With HSE06, we obtain for Hf3ZrN3 in R3m a density of states within about 0.2 eV of the Fermi level of 0.439 states/eV per atom.
Calculations on Hf₂TiN₂ in R3̄m (under +3.38% shear between [0001] and [11̄00]) with HSE06 (remark: doubtful: the average over energy may be far from the value at the Fermi level itself, and can even change the other way) yield a density of states within about 0.2 eV of the Fermi level of 0.277 states/eV per atom.
Calculations on GaSb₃N₃As in P3m1 with r2SCAN (remark: doubtful: the gap is so narrow that the bands may be crossed or inverted) yield a computed smallest direct gap of 0.084 eV.
With vdW-DF2, we obtain for Pt₄Pd₆LiCu in I4/mmm a formation energy of -0.14 eV/atom.
Calculations on In2C3N6 in C2/m (+1.5% uniaxial strain along [100]) with PBEsol yield an energy relative to the unstrained cell of 0.516 meV/atom and a uniaxial stress, positive in tension of 0.964 GPa.
Calculations on YCd₂SbO₆ in R3 (at the lattice parameters of YCd₂AsO₆) with r2SCAN yield a mean distance to the nearest neighbour of 2.012 Å and a mean distance from the Sb site to its 6 nearest neighbours of 1.954 Å.
With BEEF-vdW, we obtain for Ag2In2Sb in P-3m1 (remark: doubtful: it relaxed to a cell whose proportions differ from the given one's by over 8%) a formation energy of 0.08 eV/atom.
Calculations on GeSi₅C₆ in Pmm2 with GFN1-xTB (tight binding) yield a volume of 11.4 Å³/atom.
With SevenNet-l3i5 (machine-learned potential), we obtain for Ca₂AlNO₂ in Cmc2₁ a volume of 14.9 Å³/atom.
With PBEsol, we obtain for Zr₃NbN₄ in Pmm2 a density of states within about 0.2 eV of the Fermi level of 0.372 states/eV per atom.
Calculations on CdCuGe₂P₄ in I4̄ with HLE17 yield a density of states within about 0.2 eV of the Fermi level of 0.540 states/eV per atom.
With r2SCAN+D3(BJ), we obtain for In2Bi2Se5 in P-3m1 (-4.5% biaxial strain in the (0001) plane) a lowest optical phonon at the zone centre (negative if imaginary) of 24.86 cm⁻¹.
With r2SCAN, we obtain for ordered Sn₀.₄Ge₀.₆ in Imm2 a density of 5.474 g/cm³, a mean distance to the nearest neighbour of 2.582 Å, a lattice constant a of 4.260 Å, a lattice constant b of 4.275 Å, a lattice constant c of 30.34 Å and a mean distance from Ge to its 4 nearest neighbours of 2.583 Å.
Calculations on Ca₂AuO₂Br in R3̄m ((0001) plane strained biaxially by -3%) with vdW-DF3-opt2 yield an energy relative to the unstrained cell of 14.59 meV/atom and a mean in-plane stress, positive in tension of -4.020 GPa.
Calculations on ScGaAlN₃ in I4mm with PBEsol yield a formation energy of -1.14 eV/atom.
Calculations on Ga4AlAsBi4 in R3m with PBEsol (remark: doubtful; metallic, and in good metals electrons carry most of the heat; the lattice part leaves out scattering by electrons, so may be too high) yield a mean lattice thermal conductivity at 300 K with a single isotope of each element of 5.750 W/(m K).
With LDA, we obtain for Ba₃Sr₃P₃ICl₂ in Cm a volume of 31.6 Å³/atom.
Calculations on Ti2MoCu in P4/mmm (on the lattice of Ti2MoAl) with MS1 yield a density of states within about 0.2 eV of the Fermi level of 0.988 states/eV per atom and a mean Fermi velocity of 3.260 10⁵ m/s.
With BEEF-vdW, we obtain for monoclinic Pt₃Si a volume of 15.4 Å³/atom.
Calculations on HgP₂ in P6₃/mmc with LDA yield a density of states within about 0.2 eV of the Fermi level of 0.175 states/eV per atom.
With r2SCAN, we obtain for Sr₆AsN in C2/m (remark: without LO-TO splitting) a highest zone-center phonon of 269 cm-1.
With HSE06, we obtain for LaYRu2Si2 in P4mm a computed band gap of 0.00 eV.
Calculations on Ba₂Au₂CoO₂Se₂ in I4/mmm (at the lattice parameters of Ba₂Ag₂CoO₂Se₂) with mBEEF yield a density of states within about 0.2 eV of the Fermi level of 0.248 states/eV per atom, a spin polarisation near the Fermi level of -78.94 % and a largest spin moment on one atom of 2.375 μB.
With PET-OMat-S (machine-learned potential), we obtain for GeSi₅ in I4̄m2 (under 3 GPa) a mean lattice thermal conductivity at 300 K of 62.20 W/(m K), a lattice thermal conductivity across the c axis at 300 K of 69.44 W/(m K), a lattice thermal conductivity along the c axis at 300 K of 47.71 W/(m K) and a mean lattice thermal conductivity at 300 K with a single isotope of each element of 68.62 W/(m K).